Calculated properties

Formula, Case, Theory, Remark, Result
C replacing Si near the SiO2/4H-SiC interfaces on both polar faces (model 3), "1.6 Å into the 4H-SiC from interface 2, the C face, (000-1), of 4H-SiC against SiO2, at a site bonded to 4 C", HSE06, one site in one model, "spin-only total magnetic moment of the supercell, charge state -1 1 μB; C–C bond length, the shortest bond of the C atom, in charge state -1 1.578 Å; IAO partial charge on C (charge state -1) 0.06 e; largest Hirshfeld atomic magnetic moment, on C, in charge state -1 0.54 μB"
N-decorated O vacancy near the interface of amorphous HfO2 on amorphous SiO2, 5.5 Å into the amorphous HfO2 from interface 1, HSE06, one site in one model; the defect moves or rebonds away from this site, "spin-only total magnetic moment of the supercell, charge state +3 0.00 μB; shortest interatomic distance from the N atom to a bonded neighbour, O, charge state +3 1.406 Å; IAO partial charge on N (charge state +3) -0.15 e"